DFT results

La2FeAlO6 [P4/mmm], at 10 GPa by PBE -> unit-cell edge length a 3.760 angstrom, unit-cell edge length c 7.582 angstrom, density ρ 7.074 g/cm³, average nearest-neighbour interatomic distance 2.031 angstrom, shortest Al–neighbor distance in the first coordination shell 1.864 angstrom, maximum first-shell bond length around aluminum 1.880 angstrom
CdHgZn2S4 [Cm] by vdW-DF -> computed bandgap 0.84 eV
tetragonal FeTe [P4/nmm] by LDA -> net magnetic moment μ 0.69 μ_B/atom
w-BN, under biaxial strain of +1.5% in the (0001) plane by PBEsol -> lowest ω_opt(Γ) (< 0 if imaginary) 467.1 cm-1, mean clamped-ion dielectric constant 4.599; vs observed: unstrained BN (cubic, F-43m): electronic permittivity = 4.5 (300 K)